First-principles data

## orthorhombic AgAu<sub>5</sub>Sc<sub>6</sub> in Cmmm
HSE results
density of states within about 0.4 eV of the Fermi level: 0.514 states/eV per atom

## Sr2ScIr4Ge3 in P-4m2, neutral Ir interstitial, 30-atom cell
DFT-LDA results
density of states within about 0.4 eV of the Fermi level: 0.429 states/eV per atom

## trigonal C<sub>3</sub>Nb<sub>3</sub>Ta<sub>2</sub>V in P3m1, neutral vanadium monovacancy, 36-atom cell
HSE results
density of states within about 0.4 eV of the Fermi level: 0.290 states/eV per atom

## rhombohedral Se<sub>6</sub>VZr<sub>2</sub> in R-3
DFT-LDA results
density of states within about 0.4 eV of the Fermi level: 0.503 states/eV per atom
spin polarisation near the Fermi level: 58.03 %
largest spin moment on one atom: 1.052 μB